Within RPBE-D3//r2SCAN+rVV10, SOCl$_{2}$ on Si(100)-(2×1) where every dimer carries one OH on one atom and one H on the other, the OH always on the same side of the row (coverage 0.85 per nm², reacted: split into SCl2 (unbound) and O (on Si), 1 S-O bond opened) (remark: not checked against measurements; other products may be lower) is found to have an adsorption energy with surface reaction, referenced to the gas-phase molecule (exothermic negative) of -2.30 eV.

An In atom (bonded to 5 O; to 6 O without the defect; 2.58 Å from the defect) at interstitial H (charge -1; as a hydroxyl; nearest metals In at 2.6 Å, Zn at 2.6 Å, In at 2.6 Å, Zn at 2.7 Å and In at 2.9 Å) in non-crystalline In-Zn oxide of metal composition In:Zn = 1:1 was studied in r²SCAN (remark: such values missed their lab check, which had only other elements; a learned potential made the glass; it may ionize in a larger cell; metals trap two of the electrons, and in HSE06 such forms are almost never as stable as charge +1), where its C_Q(¹¹⁵In) equals -154 MHz and its quadrupolar asymmetry parameter η$_{Q}$ equals 0.87.

Mo(CO)_ads → Mo_ads + CO_ads on molybdenum (110) was studied in harmonic transition-state theory on rev-vdW-DF2 (remark: this method missed its lab check on barriers), where its log10 of the rate constant of the forward reaction in s⁻¹ at 200 °C equals 11.1, its log10 of the rate constant of the forward reaction in s⁻¹ at 300 °C equals 11.5, its log10 of the rate constant of the forward reaction in s⁻¹ at 400 °C equals 11.8 and its 300 °C reverse rate constant per site at unit coverages, log10(k/s⁻¹) equals 12.5.

Within rev-vdW-DF2, CCHCHCHCCHC(a) → CCHCHCHC(a) + CHC(a) on the iridium (111) surface (remark: not checked against measurements) is found to have a ΔE of reaction with adsorbates at infinite separation of 0.33 eV.

The (Ge$_\text{Si}$ + H$_\text{i}$) complex in α-quartz SiO$_{2}$ in No. 154 (charge +1, C1 symmetry) was studied in PBEsol at r2SCAN's lattice, where its H–O bond length at the defect (72-site supercell, single k-point) equals 1.008 Å and its H···O separation between the defect's hydrogen atom and the nearest acceptor it points towards in the 72-site cell with a single k-point equals 2.016 Å.

the gas-phase dissociative electron attachment e⁻ + MoCp2(OH)2 → MoCp(OH)2⁻ + Cp was studied in B2GP-PLYP-D3(BJ)//ωB97X-D3(BJ) (remark: not checked against measurements), where its thermochemical threshold E$_{th}$(0 K) equals 1.98 eV.

the Σ29 (520)[001] symmetric tilt grain boundary in diamond-cubic Ge was studied in r²SCAN (remark: may depend on the cell's size), where its minimum Ge-Ge distance equals 2.40 Å.

Within detailed balance with unit sticking on RPBE//rev-vdW-DF2, MoO2Br2 adsorbed on Mo/N-terminated β-Mo2N(001) (remark: the same calculation in rev-vdW-DF2 missed its lab check on binding energies) is found to have a log10 of the desorption rate constant in s⁻¹ at 200 °C of -18.9, a log10 of the desorption rate constant in s⁻¹ at 300 °C of -12.3 and a log10 of the desorption rate constant in s⁻¹ at 400 °C of -7.8.